Calculated properties

Q: What does rev-vdW-DF2 give for Al$_5$IrRh$_4$ [#123]?
A: The DOS within ~0.2 eV of E$_F$ is 0.246 states/eV per atom.